| Crystal | Case | Theory | Remark | Result |
|---|---|---|---|---|
| bare Cu(111) | bis(ethylcyclopentadienyl)ruthenium adsorbed on a full inhibitor layer of hexafluoroacetylacetone (enol) (bound by Hhfac → C5HO2F6* + ½ H2; 2.7 per nm²), 1.48 nm² cell | r²SCAN+rVV10 | the inhibitors move aside, over an unknown barrier | shortest distance from the molecule's H to the surface's Cu 2.62 Å; height of the precursor's Ru above the undisturbed layer's top heavy atom 2.3 Å; net Bader charge of the adsorbed molecule 0.08 e |
| Cu₂O(100) with 5.6×10¹⁴ cm⁻² bridging OH (copper native oxide model) | pentakis(dimethylamido)tantalum adsorbed, surface cell area 1.43 nm² | r²SCAN+rVV10 | - | shortest distance from the molecule's H to the surface's Cu 2.54 Å; net Bader charge of the adsorbed molecule -0.01 e |